C at a vacancy of Al near Al on Hf's site in HfAl (space group Cmcm, #63) was studied in DFT-PBEsol (remark: not checked against measurements), where its formation energy relative to that of interstitial C next to a vacancy of Hf equals -0.29 eV.